Computed values

orthorhombic Li₂In (space group #63) by r2SCAN => formation energy -0.4 eV/atom
vacancy-ordered double perovskite Rb₂PtBr₆ (space group #225) by r²SCAN+rVV10 shifted to the HSE06 gap => direct absorption coefficient at 589 nm 0.00 per μm, η_max of an ideal 0.5 μm thick solar cell (direct transitions only) 7.5 %
orthorhombic Na₃Ba₂EuBiSb₂ (space group #38) by r²SCAN+rVV10 => E_above_hull 6 meV atom⁻¹, cohesion energy 3.04 eV/atom, theoretical density 5.19 g/cm3, formation energy per atom including spin-orbit coupling -0.996 eV/atom
tetragonal EuSb₂O₄Cl (space group #123) by r2SCAN => nearest-neighbour Sb–O distance 2.16 Å, nearest-neighbour Eu–O distance 2.39 Å, nearest-neighbour Sb–Cl distance 3.32 Å